r²SCAN+rVV10 and r²SCAN predicts that ZnGa2Te2S2 (P1, No. 1) (remark: signs depend on the cell's orientation) has a piezoelectric constant e11 of 0.08 C m⁻², a piezoelectric constant e12 of 0.03 C m⁻², a piezoelectric constant e13 of 0.04 C m⁻², a piezoelectric constant e14 of -0.03 C m⁻², a piezoelectric constant e15 of 0.03 C m⁻² and a piezoelectric constant e16 of -0.02 C m⁻².
DFT (r2SCAN) gives BiIrS (P213) (remark: signs depend on the cell's orientation) a second-order NLO tensor element d14 of -99.0 pm/V.
HSE06 + SOC predicts that the strontium bismuth oxide Sr5Bi2O2 (P4/mmm, No. 123) has an undoped conductivity σ divided by scattering time τ at room temperature of 4.5e-06 ×10¹⁸ per Ω m s, an undoped conductivity σ divided by scattering time τ at 600 K of 0.0059 ×10¹⁸ per Ω m s and an undoped conductivity σ divided by scattering time τ at 900 K of 0.084 ×10¹⁸ per Ω m s.
DFT (r2SCAN) predicts that the copper aluminum fluoride CuAlF6 (R-3, No. 148) (temperature: 600 K) has an ω at 50% κph accumulation of 96 1/cm and an ω at 90% κph accumulation of 277 1/cm.
DFT (r2SCAN) predicts that La3WO6(BO3) (P63, No. 173) (temperature: 300 K) has a 100 × F_cubic/F_harmonic at classical thermal displacements of 14, a Γ_4ph as a percentage of Γ_total for heat-carrying phonons of 14 and a percentage of lattice thermal conductivity from wave-like tunnelling of 32.
DFT (r2SCAN) predicts that sillimanite (Al2SiO5) (Pnma) has a Δa/a (%) per 1% ΔV/V of 0.48, a relative change in lattice constant b (%) for a volume expansion of 1% of 0.19 and a percent expansion of the c axis for 1% volume expansion of 0.33.
DFT (r2SCAN) predicts that Ca2YW2O8(AsO4) (I41/a, No. 88) (remark: without LO-TO splitting) has a maximum zone-center phonon frequency (no LO-TO splitting) of 938 1/cm.
r²SCAN + SOC predicts that hole transport in Y2RhSbO7 (Imma, No. 74) has a thermopower at 600 K for a doping level of 1e+18 cm⁻³ of 657 μV/K, a thermopower at 600 K for a doping level of 1e+19 cm⁻³ of 459 μV/K, a thermopower at 600 K for a doping level of 1e+20 cm⁻³ of 265 μV/K and a thermopower at 600 K for a doping level of 1e+21 cm⁻³ of 96 μV/K.
r²SCAN+rVV10 predicts that CdI2-type titanium(IV) telluride has a phonon cutoff frequency of 281 1/cm, an average phonon frequency ⟨ω⟩ of 132 1/cm, a θD (from mean phonon frequency) of 254 K, a largest phonon DOS gap of 0 1/cm, an energy of zero-point lattice vibrations of 24.6 meV per atom and a specific heat cv at 298 K of 0.237 J/g·K.
DFT (r2SCAN) predicts that Y(BH4)3 (Fm-3c) has an yttrium phonon band centre of 154 1/cm, a boron phonon band centre of 593 1/cm and a hydrogen phonon band centre of 1342 1/cm.
r²SCAN+U predicts that MnAl2TeO8 (Cmmm, No. 65) has an rms displacement of Mn along the a axis at 298 K of 0.048 Å, a Mn rms displacement from equilibrium along b, ⟨u_b²⟩^(1/2), at 298 K of 0.054 Å, a root-mean-square displacement of manganese along the c axis at 298 K of 0.043 Å, an rms displacement of Al along the a axis at 298 K of 0.056 Å, an Al rms displacement from equilibrium along b, ⟨u_b²⟩^(1/2), at 298 K of 0.065 Å and a root-mean-square displacement of aluminum along the c axis at 298 K of 0.052 Å.
DFT (r2SCAN) predicts that the strontium calcium aluminum phosphide Sr2CaAl2P4 (C2/m, No. 12) (temperature: 600 K) has a phonon frequency at 50% of cumulative κ_lat (grain size 100 nm) of 77 1/cm and a phonon frequency at 90% of cumulative κ_lat (grain size 100 nm) of 228 1/cm.